Formula	Symmetry	Theory	Mean ε2 over 800–2500 nm (interband only, no Drude term)
Sc2GaGe2	Immm, orthorhombic	DFT (r2SCAN)	29